First-principles data

We ran hybrid DFT (HSE06) on Se_{O} in InGaZnO4 (IGZO) [P2/m] (cations ordered, O site, first shell of 1 Ga + 3 In with mean distance 2.15 Å, m_tot = 1 μB at q = +1 and 0 μB at q = 0, metastable (not lowest-energy) state at q = +1) (remark: one charge is never the lowest (negative U)) and found that its ΔQ (+1/0) is 2.96 amu^½ Å and its maximum ionic displacement between the +1 and 0 charge states is 0.24 angstrom.
We ran DD-r2SCAN on Ir_{Al} in α-aluminium oxide (N↑ − N↓ equivalent to 2 μB at q = +2 and 1 μB at q = +1) and found that its ΔQ (+2/+1) is 1.06 amu^½ Å and its maximum ionic displacement between the +2 and +1 charge states is 0.12 angstrom.
We ran DD-r2SCAN on H_{i} in HfO2 (hafnium dioxide) [Pca21] (net magnetization 1 μB (q = 0), 0 μB (q = -1), metastable geometry for q = 0) (remark: one charge is never the lowest (negative U)) and found that its ΔQ (0/-1) is 4.57 amu^½ Å and its maximum ionic displacement between the 0 and -1 charge states is 0.45 angstrom.
We ran DFT (r2SCAN) on Se_{Si} in zinc-blende SiGe (ordered alloy, total magnetic moment 1 μB for q = +1 and 0 μB for q = 0) and found that its ΔQ (+1/0) is 0.51 amu^½ Å and its maximum ionic displacement between the +1 and 0 charge states is 0.01 angstrom.
When v_{Si}–v_{Si} in 4H-silicon carbide (first defect on the hexagonal (h) and second on the cubic (k) Si site, net magnetic moment 6 μB at q = -2 and 5 μB at q = -3, not the lowest-energy form but a metastable one at q = -2 and -3) is calculated with hybrid DFT (HSE06) (remark: the same atoms are lower as another defect; the pair isn't bound at some charges), the ΔQ (-2/-3) is 0.72 amu^½ Å and the maximum ionic displacement between the -2 and -3 charge states is 0.05 angstrom.
When As on N's site in wurtzite GaN [P63mc] (net spin 1 μB at charge +1 and 0 μB at charge 0) is calculated with DFT (r2SCAN), the ΔQ (+1/0) is 1.06 amu^½ Å and the maximum ionic displacement between the +1 and 0 charge states is 0.06 angstrom.
We ran HISS on Pt on Si's site in alpha-quartz SiO2 [P3221] (net spin 1 μB at charge -3 and 0 μB at charge -4) (remark: one charge is never the lowest (negative U); an unsure charge correction) and found that its ΔQ (-3/-4) is 4.63 amu^½ Å and its maximum ionic displacement between the -3 and -4 charge states is 0.66 angstrom.
We ran hybrid DFT (HSE06) on F_{C} in cubic diamond (carbon) (N↑ − N↓ equivalent to 1 μB at q = +2 and 0 μB at q = +1) (remark: may be a broken-symmetry spin state) and found that its ΔQ (+2/+1) is 2.11 amu^½ Å and its maximum ionic displacement between the +2 and +1 charge states is 0.46 angstrom.